Computed values

- MgZn5S3Te3 (space group P3m1), neutral v_Te (site 3 of 3), 36-atom cell, from the pure elements: MS1 (remark: doubtful: it includes the strain energy of another functional's geometry) ΔEf 2.03 eV
- RuNi3Si4 (space group R3), neutral Ni_Ru, 32-atom cell, from the pure elements: DFT (PBEsol) ΔEf 0.85 eV
- CsKMg2Sb2 (space group P4mm), neutral Sb vacancy (site 2 of 2), 24-atom cell, from the pure elements: MS-B86bl (remark: doubtful: it includes the strain energy of another functional's geometry) ΔEf 3.20 eV
- Fr4TiSe4 (space group I-42m), neutral v_Se, 36-atom cell, from the pure elements: HSE06 hybrid DFT (remark: doubtful: it includes the strain energy of another functional's geometry) ΔEf 3.71 eV
- Ga8P5Sb3 (space group R3), neutral Sb_Ga (next to 4 P), 32-atom cell, from the pure elements: r2SCAN meta-GGA ΔEf 0.93 eV
- LiFePb2O6 (space group R3), neutral Li_Pb (site 1 of 2), 40-atom cell, from the pure elements: DFT (PBEsol) ΔEf -0.24 eV
- Sr3Ta2TiO9 (space group P-3m1), neutral v_Ta, 30-atom cell, from the pure elements: r2SCAN meta-GGA ΔEf 5.38 eV
- ZrZn3 (space group P63/mmc), neutral Zn-on-Zr antisite, 24-atom cell, Zn-rich: DFT-LDA (remark: doubtful: it includes the strain energy of another functional's geometry) ΔEf 1.10 eV